DFT results

otherwise bare amorphous Al2O3 slab carrying 0.9 adsorbed HCl per nm², simulation cell with a 1.11 nm² cross-section parallel to the surface by r2SCAN+rVV10 (remark: a rebuilt layer, which a real surface needn't reach; one patch of a glass that a learned potential made) -> avg. Bader partial charge, added H on 1 O 0.62 e, mean bonded H-O interatomic distance, added H attached to 1 O 0.959 Å